According to r²SCAN, CoNiGe4(1 0 1) (P4/mmm, #123) (spin polarization neglected) has a surface energy per unit area of 0.87 J m⁻². According to r²SCAN, Al2(CN2)3 (R-3c) has a r2SCAN phonon thermal conductivity in the a direction at 300 K from Boltzmann transport theory of 12.83 W/m·K, a b-axis κl at T = 300 K obtained by solving the BTE with the r²SCAN functional of 12.83 W/m·K, a lattice thermal conductivity κL in the c direction at 300 K from the phonon BTE with the r2SCAN functional of 19.02 W/m·K, a cutoff MFP giving half of the total lattice thermal conductivity at 300 K by the BTE with the r2SCAN meta-GGA of 30.7 nm, an isotropic average of the lattice thermal conductivity tensor at 300 K without isotopic disorder (phonon Boltzmann equation, r2SCAN meta-GGA) of 14.90 W/m·K and a four-phonon contribution to the total scattering rate of heat-carrying phonons at 300 K (BTE, r2SCAN) of 14.2 %. At the r²SCAN level, Li2CrTi9N12 (Cmmm, #65) shows a magnetic moment per atom of 0.00 μB per atom. According to Boltzmann equation in r²SCAN, Y2IrO6 (P21/c) (temperature: 300, grain: 50) has a mean relative spectral width of the phonon modes at 300 K from Boltzmann transport theory at the r²SCAN level of 2.71 % and a ratio of coherence conductivity κc to total lattice thermal conductivity κL at 300 K (BTE with the r2SCAN functional) of 8.73 %. At the r²SCAN level, Fe2NiPd (P4/mmm) shows a heat of formation of -0.09 eV atom⁻¹. According to r²SCAN, Rh4Zn2Ga3 (I4/mmm) has a ρ of 10.28 g/cm³, an energy relative to competing phases of 25 meV atom⁻¹, an E_coh of 4.31 eV atom⁻¹ and a D(EF) of 0.23 per eV per atom. In the lab, NiNb2O6 (Pbcn) shows a band gap of 2.2 eV (columbite-type orthorhombic). At the r²SCAN+U level, columbite-type NiNb2O6 shows a theoretical E_gap of 2.52 eV. According to r²SCAN, Mo5N4 (R-3m, #166) has a heat of formation of -0.46 eV atom⁻¹. According to Boltzmann equation in r²SCAN, Ag2CuAsS4 (Pc, #7) has a ratio of coherence conductivity κc to total lattice thermal conductivity κL at 300 K (BTE with the r2SCAN functional) of 33.00 %, a κL anisotropy (max/min) at 300 K from the r²SCAN phonon BTE of 1.29, a lowest directional κL at 300 K (r2SCAN, phonon BTE) of 0.38 W/m·K, a mean relative spectral width of the phonon modes at 300 K from Boltzmann transport theory at the r²SCAN level of 6.70 % and a directionally averaged lattice contribution to the thermal conductivity at 300 K (DFT, r2SCAN) of 0.44 W/m·K. According to r²SCAN, zero-dimensional perovskite Cs4SnBr6 has a volume of 43.4 Å³ per atom. At the r²SCAN level, Li3NiIr5Zn(2 0 1) (Cm, #8) (spin polarization neglected) shows a surface energy per unit area of 1.78 J m⁻². According to r²SCAN, Pb2BiSn2PTe4 (Cm, #8) has a ρ of 7.24 g/cm³, an energy relative to competing phases of 55 meV atom⁻¹ and an E_coh of 2.95 eV atom⁻¹. According to r²SCAN, for the best-conducting or the mean polarisation, La4Al3I6 (P-31m) (wavelength: 555, thickness: 200) (remark: above a zero of ε1 at 0.62 eV that is too damped to count) has a lowest plasmon energy (best-conducting or mean polarization) of 14.11 eV. At the r²SCAN+rVV10 level, Sc10O6Se9 (C2/m) (temperature: 300) shows a LTC in the direction of easiest heat flow at 300 K from the phonon Boltzmann equation at the r2SCAN level of 4.77 W/m·K, an isotropic average of the lattice thermal conductivity tensor at 300 K without isotopic disorder (phonon Boltzmann equation, r2SCAN meta-GGA) of 4.35 W/m·K, a four-phonon contribution to the total scattering rate of heat-carrying phonons at 300 K (BTE, r2SCAN) of 4.1 %, a cutoff MFP giving half of the total lattice thermal conductivity at 300 K by the BTE with the r2SCAN meta-GGA of 49.3 nm, a r2SCAN phonon thermal conductivity in the a direction at 300 K from Boltzmann transport theory of 4.43 W/m·K and a b-axis κl at T = 300 K obtained by solving the BTE with the r²SCAN functional of 3.76 W/m·K. According to r²SCAN, Mn2Pd5Sn (Pbam) has a K0 of 150 GPa. At the the Bethe-Salpeter equation (on r²SCAN's bands) level, NaBH4 (P42/nmc, #137) shows a BSE binding energy of the lowest singlet exciton of 1.339 eV, an energy of the first bright exciton relative to the lowest singlet exciton of 265 meV, an energy spacing from the lowest singlet exciton (S1) to the first nondark one of 265 meV, a first bright exciton's total oscillator strength of 10.69 per nm³, an oscillator strength of the first bright exciton along its strongest polarization direction of 16.0 per nm³ and an E(S1) − E(T1) of 422.8 meV.